First-principles data

Calculations on a surface Zr atom (bonded to 6 O, and to Cl of the adsorbate; 1.6 Å below the adsorbate-free surface's top heavy atom) beside intact adsorbed SiMe3Cl on hydroxylated (-111) surface of monoclinic ZrO2 with 4.5 bridging OH groups per nm² (0.75 nm⁻² coverage) with r2SCAN ΔSCF on r2SCAN+rVV10 geometries (remark: its lab check passed, but had no case like this; its calibration, in a metal, may not carry over; at best metastable, as a reacted form is lower; less sure for a transition metal in a compound) yield a core-level Zr 3d5/2 binding energy (from the vacuum level of the adsorbate-free surface, calibrated to one measured line) of 185.91 eV.
With HSE06 ΔSCF on r2SCAN+rVV10 geometries, we obtain for a Zr atom (in C7H11NZr; bonded to N and 5 C, and to 2 O of the surface) of the adsorbed product of the step O-Zr(C5H5)(NMe2)2* + H → O-Zr(C5H5)(NMe2)* + HNMe2 (earlier: ZrCp(NMe2)3 binds at O-H and loses NMe2 as HNMe2) on α-cristobalite SiO2(101) surface with 4.9 single silanol groups per nm² (0.61 nm⁻² coverage) (remark: its lab check passed, but had no case like this; its calibration, in a metal, may not carry over; the product may have lower forms; about the mean of a spin-split line; less sure for a transition metal in a compound) a core-level Zr 3d5/2 binding energy (from the vacuum level of the adsorbate-free surface, calibrated to one measured line) of 185.47 eV.